Calculated properties

crystal; space group; method; result; lab value
BaBi2; P2_1/m, #11; r²SCAN+rVV10; "field gradient Vzz (Ba) 3.61 ×10²¹ V/m²; field gradient's asymmetry (Ba) 0.27; quadrupole coupling size (Ba) 20.6 MHz; highest NQR line (Ba) 10.4 MHz"; -
He (helium); Fm-3m, #225; r²SCAN+rVV10; formation energy 0.00 eV per atom; -
V6FeGa; Pm-3; DFT (r2SCAN); states at the Fermi level 0.66 per eV per atom; -
Al3MoNi12; P4/mmm, #123; DFT (r2SCAN); "electrons per atom (filled shells, Mo 4d) 5.3; band centre from the Fermi level (filled shells, Mo 4d) -3.90 eV; electrons per atom (filled shells, Ni 3d) 8.9; band centre from the Fermi level (filled shells, Ni 3d) -2.17 eV; electrons per atom (filled shells, Al 3p) 2.4; band centre from the Fermi level (filled shells, Al 3p) -4.37 eV"; -
Br2F4Rb2W; I4/mmm, #139; r²SCAN+U+rVV10; "electron density of states mass 13 m_e; effective density of conduction states at 300 K 1.2e+21 per cm³; distance to the next conduction band of its spin 0.97 eV; hole mass 11 m_e; hole density of states mass 13 m_e; effective density of valence states at 300 K 1.2e+21 per cm³"; -
VOF3 (vanadium oxytrifluoride); P2_1/c, #14; r²SCAN+rVV10; distance to the next valence band 0.00 eV; -
Ge4InLa2Pd3; P-4m2, #115; DFT (r2SCAN); states at the Fermi level per eV per atom of its element (Ge 4p) 0.31; -
AgBiS2; R-3m; r²SCAN+rVV10; formation energy -0.23 eV per atom; AgBiS2 (phase not stated): formation enthalpy = -0.3073 eV/atom (298 K, EMF)